Simulation summary

Q: What does B3LYP+SOC give for rhombohedral Sn2O3 in R-3?
A: The calculated band gap is 3.76 eV.

Q: What does PBEsol give for rhombohedral LiGeP in R3m?
A: The calculated band gap is 0.24 eV.

Task: estimate the PBEsol result for cubic CoNiZnSn in F-43m.
Answer: calculated band gap 0.00 eV

Q: What does r2SCAN+SOC give for tetragonal Ca8Zn3Ag in P422?
A: The calculated band gap is 0.00 eV.

Q: What does HSE06 give for WCo5 in P-62m?
A: The calculated band gap is 0.00 eV.

Q: What does PBEsol give for orthorhombic TiS2 in Pbcn?
A: The calculated band gap is 0.00 eV.
In the lab, TiS2 (C6 (CdI2 type), P-3m1) shows an optical gap of 0.7 eV (298 K, near-stoichiometric, slightly Ti-rich).

Q: What does rev-vdW-DF2 give for BeZnTe2 in Pmc21?
A: The calculated band gap is 1.60 eV.

Task: estimate the DSH result for rhombohedral ordered K3AuSe1.5S0.5 in R3.
Answer: calculated band gap 4.34 eV

Task: estimate the WC result for rhombohedral LiThNSe in R-3m.
Answer: calculated band gap 1.61 eV

Q: What does r2SCAN+SOC give for Zn3SnS2Se2 in Cmmm?
A: The calculated band gap is 0.00 eV.

Task: estimate the DD-r2SCANH result for trigonal GaSiO3 in P-31m.
Answer: calculated band gap 7.05 eV

Q: What does vdW-DF3-opt2 give for BaAuSn2Ge in I4mm?
A: The calculated band gap is 0.00 eV.

Task: estimate the HSE06 result for orthorhombic Zr3MoCN3 in Amm2.
Answer: calculated band gap 0.00 eV

Q: What does RS-DDH give for cubic H in Pa-3 (at 2 GPa)?
A: The calculated band gap is 13.32 eV.
In the lab, H2 (solid, P63/mmc) shows an optical gap of 10.9 eV (electronic excitation threshold at zero pressure).

Q: What does HSE06 give for orthorhombic Ta4CoCuAl4 in Amm2?
A: The calculated band gap is 0.00 eV.

Q: What does HSE06 give for orthorhombic ordered Zn0.75Hg0.25S0.75Te0.25 in Pmm2 (on the lattice of Cd3HgS3Te)?
A: The calculated band gap is 0.54 eV.

Task: estimate the HSE06 result for monoclinic ordered Al0.25Ga0.75O in C2.
Answer: calculated band gap 3.47 eV

Q: What does HSE03 give for Ca5Pd in P-62m?
A: The calculated band gap is 0.00 eV.

Q: What does HSE06 give for tetragonal CdZrNi2 in P4/mmm?
A: The calculated band gap is 0.00 eV.

Q: What does HSE06 give for tetragonal RuCuAl in P4/nmm?
A: The calculated band gap is 0.00 eV.

Q: What does rVV10 give for rhombohedral Ta2CTe2 in R-3m?
A: The calculated band gap is 0.00 eV.

Task: estimate the RS-DDH result for tetragonal NaInF2Cl2 in P4/mmm.
Answer: calculated band gap 6.31 eV

Task: estimate the GW (G₀W₀@HSE06) result for orthorhombic Mg2CrSO8 in Amm2.
Answer: calculated band gap 5.69 eV

Task: estimate the HISS result for InGaNAs in Pm.
Answer: calculated band gap 0.00 eV

Task: estimate the HISS result for NbW2Mo in F-43m.
Answer: calculated band gap 0.00 eV

Task: estimate the HSE06 result for Mg2SnZnO4 in Pmm2.
Answer: calculated band gap 1.67 eV

Q: What does HSE06 give for Zr2TiPtSi4 in Pm?
A: The calculated band gap is 0.00 eV.

Q: What does revTPSS give for orthorhombic MgCd2S3 in Immm (+1.5% shear strain between [010] and [001])?
A: The calculated band gap is 0.88 eV.

Task: estimate the HSE06 result for tetragonal CrNi3Zn2 in P4/mmm (on the lattice of MoNi3Zn2).
Answer: calculated band gap 0.00 eV

Task: estimate the HSE06 result for trigonal Cs2YLuS4 in P-3m1.
Answer: calculated band gap 3.10 eV

Q: What does HISS give for trigonal ordered In0.5Ga1.5NAs in P3m1?
A: The calculated band gap is 0.00 eV.

Task: estimate the HSE06 result for Pd5SnGe in P4/mmm.
Answer: calculated band gap 0.00 eV